Simulation summary

Crystal; Symmetry; Case; Method; Remark; Longitudinal sound speed in the polycrystalline material [km s⁻¹]; Shear sound speed (polycrystalline) [km s⁻¹]; Elastic-constant Debye temperature T_D [K]; measured
Ge3N4; Fd-3m; on the lattice of Si3N4; PET-OMat-S (machine-learned potential); -; 10.02; 5.281; 863.6; -
W3Pt; Pm-3m, cubic; -; SevenNet-l3i5 (machine-learned potential); -; 4.477; 1.826; 244.4; -
NiSe; Fm-3m; -; PET-OMAD-S (machine-learned potential); -; 4.756; 2.128; 291.9; -
B2 PdIn; -; -; SevenNet-l3i5 (machine-learned potential); -; 3.507; 0.851; 110.1; -
zinc blende Si0.5Ge0.5; -; -; GFN1-xTB (tight binding); -; 5.968; 3.296; 383.7; -
CaB6; Pm-3m, cubic; -; PET-OMAD-S (machine-learned potential); -; 9.841; 5.447; 837.1; Debye temperature = 700 K (diffraction, x-ray)
BaB6; Pm-3m, cubic; -; GGA-PBEsol; -; 8.680; 5.534; 815.3; Debye temperature = 824 K
cubic Laves phase HfZn2; -; -; PET-OMat-S (machine-learned potential); -; 4.361; 2.506; 325.3; Debye temperature = 289 K (cubic Laves phase, MgCu2 type, polycrystal, calorimetric, at 0 K, zero field)
K3W4O12; Im-3m, cubic; -; PET-OMAD-S (machine-learned potential); -; 7.254; 4.160; 594.1; -
Mn2PtNi; P4/mmm, tetragonal; -; GGA-PBEsol; not the ground state; 4.661; 2.507; 353.8; -
Ca3ZnSe4; Pm-3m, cubic; -; SevenNet-0 (machine-learned potential); -; 4.521; 2.452; 279.2; -
Cu3Au-type Pt3Pb; -; -; EAM (force field); -; 2.648; 0.636; 81.35; -
CsCl-type MgAg; -; -; SevenNet-l3i5 (machine-learned potential); -; 3.683; 1.496; 190.4; -
L12-ordered Pt3Ni; -; -; MACE-MPA-0 (machine-learned potential); -; 4.318; 2.032; 278.5; -
Lu2ZnS4; Fd-3m, cubic; -; PET-OMat-S+D3(BJ) (machine-learned potential); -; 4.445; 2.291; 272.6; -
cubic CsSnI3; -; -; PBE+SOC; -; 2.434; 1.308; 117.9; -